Simulation summary

Hf4InC2Se (P-6m2) was studied in PBEsol+SOC (remark: doubtful: it includes the strain energy of another functional's geometry), where its heat of formation equals -1.0 eV atom⁻¹.
Within GGA-PBEsol, Li3SbSe3S (Cm) (remark: without LO-TO splitting) is found to have a top zone-centre optical mode of 399 cm⁻¹.
C54 TiSi2 (+1.6% (100) biaxial strain, out-of-plane dimension fixed) was studied in r²SCAN, where its resistivity ρ at 300 K equals 13 μΩ cm. In the lab, unstrained TiSi2 (Fddd) shows a resistivity of 18 μΩ cm (298 K).
Within PET-MAD-S 1.6 (machine-learned potential), TiTaHfRu3 (P3m1) is found to have an average volume per atom of 16 A^3/atom.
Within MACE-MPA-0 (machine-learned potential), Ag2MnSnS4 (I-42m) is found to have a heat of formation of -0.2 eV atom⁻¹.
Within mBEEF, ordered Sr0.75Ca0.25Cl2 (Pm-3m) is found to have an average volume per atom of 29 A^3/atom.
Within r2SCAN-L, BeAuVO4 (I-4) is found to have a calculated minimum direct band gap of 1.222 eV.
Zn3V2O8 (P-1) was studied in PBE0, where its average volume per atom equals 13 A^3/atom.
NiCu2Pt (P4/mmm) was studied in GGA-PBEsol, where its density of states within about 0.2 eV of the Fermi energy equals 1.297 states/eV per atom, its mean Fermi velocity ⟨vF⟩ equals 2.644 10⁵ m/s, its Voigt–Reuss–Hill shear modulus equals 69.30 GPa, its polycrystalline Young's modulus (Hill) equals 187.5 GPa, its second-order elastic constant C11 equals 267.4 GPa and its second-order elastic constant C12 equals 187.4 GPa.
MgTl2ZnF6 (Fm-3m) was studied in PET-MAD-S 1.6 (machine-learned potential), where its longitudinal wave velocity of the polycrystalline aggregate equals 4.143 km/s, its speed of sound (shear waves, polycrystal) equals 2.223 km/s and its Debye temperature from elastic constants equals 308.8 K.
Ag2CaSnCl6 (R3) was studied in MACE-MPA-0 (machine-learned potential), where its second-order elastic constant C44 equals 5.61 GPa, its Poisson's ratio (Hill) equals 0.406, its longitudinal wave velocity of the polycrystalline aggregate equals 3.389 km/s, its speed of sound (shear waves, polycrystal) equals 1.347 km/s and its Debye temperature from elastic constants equals 150.4 K.
Sr3PbO4 (I4mm) was studied in DFT-LDA, where its CBM effective mass equals 0.58 m₀.
Within PET-OMat-S (machine-learned potential), KNa2As (Pmmn) is found to have a heat of formation of -0.4 eV atom⁻¹.
Li2Ga2Se3Te (C2) was studied in PET-OMat-S (machine-learned potential), where its bulk modulus K equals 33 GPa.
Within r²SCAN, ilmenite-type ZnTiO3 (R-3) (+2.25% uniaxial strain along [0001]) is found to have an average volume per atom of 10 A^3/atom.
MgHg2Zn2Te5 (R3m) was studied in PET-OMat-S (machine-learned potential), where its bulk modulus K equals 36 GPa.
Within OFR2, Cu3Sn (P6_3/mmc) (biaxial ε∥ = +2%, (0001) plane) is found to have a calculated energy band gap of 0.0 eV. In the lab, unstrained Cu3Sn (phase not stated) shows a band gap of 0 eV (a metal, no gap).
MnAu4 (I4/m) was studied in AM05, where its net spin moment equals 0.8 μB/atom. Measurements on MnAu4 (I4/m) find a saturation moment per atom of 0.83 μB (Ni4Mo type, extrapolated to 0 K).
Within r2SCANh, In4Al2PSb5 (P3m1) (biaxial ε∥ = -3%, (0001) plane) is found to have a calculated energy band gap of 0.2 eV.
Sn2Se3 (P-3m1) was studied in r2SCAN+rVV10 (remark: without LO-TO splitting), where its top zone-centre optical mode equals 213 cm⁻¹.
Within HSE, NaIrSe2 (R-3m) is found to have a calculated minimum direct band gap of 1.928 eV and a hole effective mass mh* harmonically averaged over directions of 1.091 m₀.
Co2LiSn (Fm-3m) (lattice parameters set to Co2FeSn values) was studied in DFT-LDA, where its net spin moment equals 0.0 μB/atom.
Within BLYP, SrIrO6I (P312) is found to have a min. optical phonon freq. at Γ (imag. as negative) of 61.39 cm⁻¹.
Mg2PdAg (Fm-3m) was studied in HSE, where its density of states within about 0.2 eV of the Fermi energy equals 0.279 states/eV per atom and its mean Fermi velocity ⟨vF⟩ equals 12.88 10⁵ m/s.